Computed values

1. aqueous conversion of [MoO2(C2H2O3)(OH)(H2O)]⁻ (distorted octahedral, singlet, ligand bound by 1 alcohol O and 1 carboxyl O) to [MoO2(C2H2O3)(OH)]⁻ (square pyramidal, singlet, ligand bound by 1 alcohol O and 1 carboxyl O), balanced by liquid water; ligand, in any protonation state: glycolate: LC-ωPBE-D3(BJ)/SMD//B3LYP-D4 with no outer waters (remark: not checked against measurements) change in standard Gibbs free energy at 25 °C -10.6 kJ mol⁻¹
2. aqueous conversion of [Co(CHO2)(H2O)5]⁺ (octahedral, quartet, ligand bound by 1 carboxyl O) to [Co(CHO2)(H2O)4]⁺ (octahedral, quartet, ligand bound by 2 carboxyl O), balanced by liquid water; ligand, in any protonation state: formate: ωB97M-V/SMD//B3LYP-D4 with no outer waters (remark: not checked against measurements) change in standard Gibbs free energy at 25 °C 3.0 kJ mol⁻¹
3. aqueous conversion of [Zn(P2O7)(H2O)4]²⁻ (octahedral, singlet, ligand bound by 2 phosphoryl O) to [Zn(P2O7)(H2O)5]²⁻ (octahedral, singlet, ligand bound by 1 phosphoryl O), balanced by liquid water; ligand, in any protonation state: pyrophosphate: r²SCAN-D4/SMD//B3LYP-D4 with no outer waters (remark: not checked against measurements) change in standard Gibbs free energy at 25 °C 22.2 kJ mol⁻¹
4. aqueous conversion of [CoF2(H2O)4]⁺ (octahedral, singlet) to [CoF2(H2O)4]⁺ (octahedral, quintet): LC-ωPBE-D3(BJ)/SMD//B3LYP-D4 with no outer waters (remark: not checked against measurements) change in standard Gibbs free energy at 25 °C -13.7 kJ mol⁻¹
5. aqueous conversion of [Zn(C3H6NO2)(H2O)4]⁺ (octahedral, singlet, ligand bound by 1 amine N and 1 carboxyl O) to [Zn(C3H6NO2)(H2O)3]⁺ (trigonal bipyramidal, singlet, ligand bound by 1 amine N and 1 carboxyl O), balanced by liquid water; ligand, in any protonation state: β-alaninate: ωB97M-V/SMD//B3LYP-D4 with no outer waters (remark: not checked against measurements) change in standard Gibbs free energy at 25 °C 7.3 kJ mol⁻¹
6. aqueous conversion of [Bi(C6H5O7)(H2O)4] (distorted capped trigonal prismatic, singlet, ligand bound by 1 alcohol O and 2 carboxyl O, protonated at carboxyl O) to [Bi(C6H5O7)(H2O)3] (octahedral, singlet, ligand bound by 1 alcohol O and 2 carboxyl O, protonated at carboxyl O), balanced by liquid water; ligand, in any protonation state: citrate: r²SCAN-D4/SMD//B3LYP-D4 with no outer waters (remark: not checked against measurements) change in standard Gibbs free energy at 25 °C -3.2 kJ mol⁻¹
7. the aqueous conversion of [Ge(H2PO4)(OH)3(H2O)] (trigonal bipyramidal, singlet, ligand bound by 1 phosphoryl O, protonated at phosphoryl O ×2) to [Ge(H2PO4)(OH)3(H2O)2] (octahedral, singlet, ligand bound by 1 phosphoryl O, protonated at phosphoryl O ×2), balanced by liquid water; ligand, in any protonation state: phosphate: LC-ωPBE-D3(BJ)/SMD//B3LYP-D4 with no outer waters (remark: not checked against measurements) change in standard Gibbs free energy at 25 °C 32.5 kJ mol⁻¹
8. aqueous conversion of [Cu(SO4)(H2O)3]⁻ (roughly tetrahedral, singlet, ligand bound by 1 sulfuryl O) to [Cu(SO4)(H2O)]⁻ (linear, singlet, ligand bound by 1 sulfuryl O), balanced by liquid water; ligand, in any protonation state: sulfate: ωB97M-V/SMD//B3LYP-D4 with no outer waters (remark: not checked against measurements) change in standard Gibbs free energy at 25 °C -5.6 kJ mol⁻¹
9. aqueous conversion of [Pb(C2H4O7P2)(H2O)]²⁻ (distorted pyramidal, with the ion at the apex, singlet, ligand bound by 3 phosphoryl O, protonated at alcohol O) to [Pb(C2H4O7P2)(H2O)2]²⁻ (seesaw, singlet, ligand bound by 2 phosphoryl O, protonated at alcohol O), balanced by liquid water; ligand, in any protonation state: 1-hydroxyethane-1,1-diphosphonate: PBE0-D3(BJ)/SMD//B3LYP-D4 with no outer waters (remark: not checked against measurements) change in standard Gibbs free energy at 25 °C 6.0 kJ mol⁻¹
10. aqueous conversion of [Ga(C4H4O4)(H2O)5]⁺ (octahedral, singlet, ligand bound by 1 carboxyl O) to [Ga(C4H5O4)(OH)(H2O)3]⁺ (octahedral, singlet, ligand bound by 2 carboxyl O, protonated at carboxyl O), balanced by liquid water; ligand, in any protonation state: succinate: LC-ωPBE-D3(BJ)/SMD//B3LYP-D4 with no outer waters (remark: not checked against measurements) change in standard Gibbs free energy at 25 °C -9.4 kJ mol⁻¹
11. aqueous conversion of [Fe(C3H7NO2)(OH)(H2O)4]²⁺ (octahedral, sextet, ligand bound by 1 carboxyl O, protonated at amine N) to [Fe(C3H7NO2)(OH)(H2O)3]²⁺ (trigonal bipyramidal, sextet, ligand bound by 1 carboxyl O, protonated at amine N), balanced by liquid water; ligand, in any protonation state: β-alaninate: LC-ωPBE-D3(BJ)/SMD//B3LYP-D4 with no outer waters (remark: not checked against measurements) change in standard Gibbs free energy at 25 °C 6.5 kJ mol⁻¹
12. the aqueous conversion of [Cu(C3H5O3)(H2O)4]⁺ (octahedral, doublet, ligand bound by 1 alcohol OH and 1 carboxyl O, protonated at coordinated alcohol O) to [Cu(C3H5O3)(H2O)2]⁺ (square planar, doublet, ligand bound by 1 alcohol OH and 1 carboxyl O, protonated at coordinated alcohol O), balanced by liquid water; ligand, in any protonation state: L-lactate: PBE0-D3(BJ)/SMD//B3LYP-D4 with no outer waters (remark: not checked against measurements) change in standard Gibbs free energy at 25 °C 3.3 kJ mol⁻¹
13. the aqueous conversion of [Ti(H2NSO3)(OH)3(H2O)2] (octahedral, singlet, ligand bound by 1 amide N) to [Ti(H2NSO3)(OH)3(H2O)2] (octahedral, singlet, ligand bound by 1 sulfuryl O), ligand, in any protonation state: sulfamate: ωB97M-V/SMD//B3LYP-D4 with 12 explicit outer waters and a learned potential's vibrations (remark: not checked against measurements; unsure by about 10 kJ/mol) change in standard Gibbs free energy at 25 °C 5.0 kJ mol⁻¹
14. aqueous conversion of [Nb(C4H4O6)(OH)3(H2O)] (distorted octahedral, singlet, ligand bound by 1 alcohol O and 1 carboxyl O, protonated at alcohol O and carboxyl O) to [NbO(C4H5O6)(OH)2(H2O)] (octahedral, singlet, ligand bound by 1 alcohol O and 1 carboxyl O, protonated at alcohol O and carboxyl O ×2), balanced by liquid water; ligand, in any protonation state: L-tartrate: PBE0-D3(BJ)/SMD//B3LYP-D4 with no outer waters (remark: not checked against measurements) change in standard Gibbs free energy at 25 °C 18.3 kJ mol⁻¹
15. aqueous conversion of [Y(C2H5O7P2)(OH)(H2O)6]⁻ (dodecahedral, singlet, ligand bound by 1 phosphoryl O, protonated at alcohol O and phosphoryl O) to [Y(C2H5O7P2)(OH)(H2O)5]⁻ (square antiprismatic, singlet, ligand bound by 2 phosphoryl O, protonated at alcohol O and phosphoryl O), balanced by liquid water; ligand, in any protonation state: 1-hydroxyethane-1,1-diphosphonate: PBE0-D3(BJ)/SMD//B3LYP-D4 with no outer waters (remark: not checked against measurements) change in standard Gibbs free energy at 25 °C -8.7 kJ mol⁻¹
16. aqueous conversion of [Co(NH3)4(H2O)2]²⁺ (octahedral, quartet) to [Co(NH3)4(H2O)2]²⁺ (octahedral, doublet): PBE0-D3(BJ)/SMD//B3LYP-D4 with no outer waters (remark: not checked against measurements) change in standard Gibbs free energy at 25 °C 39.1 kJ mol⁻¹
17. aqueous conversion of [Zn(C5H7O2)(OH)(H2O)3] (octahedral, singlet, ligand bound by 2 carbonyl O) to [Zn(C5H7O2)(OH)(H2O)] (tetrahedral, singlet, ligand bound by 2 carbonyl O), balanced by liquid water; ligand, in any protonation state: acetylacetonate: PBE0-D3(BJ)/SMD//B3LYP-D4 with no outer waters (remark: not checked against measurements) change in standard Gibbs free energy at 25 °C -22.4 kJ mol⁻¹
18. aqueous conversion of [Ni(OH)(H2O)5]⁺ (octahedral, triplet) to [Ni(OH)(H2O)4]⁺ (square pyramidal, triplet), balanced by liquid water: ωB97M-V/SMD//B3LYP-D4 with no outer waters (remark: not checked against measurements) change in standard Gibbs free energy at 25 °C 20.7 kJ mol⁻¹
19. aqueous conversion of [RuO3(OH)2]²⁻ (trigonal bipyramidal, triplet) to [RuO3(OH)2]²⁻ (trigonal bipyramidal, singlet): r²SCAN-D4/SMD//B3LYP-D4 with no outer waters (remark: not checked against measurements) change in standard Gibbs free energy at 25 °C 63.6 kJ mol⁻¹
20. aqueous conversion of [CrO2(O2)(H2O)] (roughly trigonal bipyramidal, singlet, ligand bound by 2 O) to [CrO2(O2)(H2O)2] (trigonal prismatic, singlet, ligand bound by 2 O), balanced by liquid water; ligand, in any protonation state: peroxide: LC-ωPBE-D3(BJ)/SMD//B3LYP-D4 with no outer waters (remark: not checked against measurements) change in standard Gibbs free energy at 25 °C 42.4 kJ mol⁻¹
21. the aqueous conversion of [Hf(OH)5(H2O)]⁻ (octahedral, singlet) to [Hf(OH)5]⁻ (trigonal bipyramidal, singlet), balanced by liquid water: ωB97M-V/SMD//B3LYP-D4 with no outer waters (remark: not checked against measurements) change in standard Gibbs free energy at 25 °C 6.6 kJ mol⁻¹
22. aqueous conversion of [Bi(HO2)(OH)(H2O)3]⁺ (roughly square pyramidal, singlet, ligand bound by 1 O, protonated at O) to [Bi(HO2)(OH)(H2O)2]⁺ (seesaw, singlet, ligand bound by 1 O, protonated at O), balanced by liquid water; ligand, in any protonation state: peroxide: LC-ωPBE-D3(BJ)/SMD//B3LYP-D4 with no outer waters (remark: not checked against measurements) change in standard Gibbs free energy at 25 °C -10.1 kJ mol⁻¹
23. aqueous conversion of [Mn(C6H5N3)(H2O)5]²⁺ (octahedral, sextet, ligand bound by 1 ring N, protonated at ring N) to [Mn(C6H5N3)(H2O)6]²⁺ (pentagonal bipyramidal, sextet, ligand bound by 1 ring N, protonated at ring N), balanced by liquid water; ligand, in any protonation state: benzotriazole: ωB97M-V/SMD//B3LYP-D4 with no outer waters (remark: not checked against measurements) change in standard Gibbs free energy at 25 °C 24.7 kJ mol⁻¹
24. aqueous conversion of [Co(HPO4)(H2O)5]⁺ (octahedral, singlet, ligand bound by 1 phosphoryl O, protonated at phosphoryl O) to [Co(H2PO4)(OH)(H2O)4]⁺ (octahedral, quintet, ligand bound by 1 phosphoryl O, protonated at phosphoryl O ×2), balanced by liquid water; ligand, in any protonation state: phosphate: LC-ωPBE-D3(BJ)/SMD//B3LYP-D4 with no outer waters (remark: not checked against measurements) change in standard Gibbs free energy at 25 °C 9.7 kJ mol⁻¹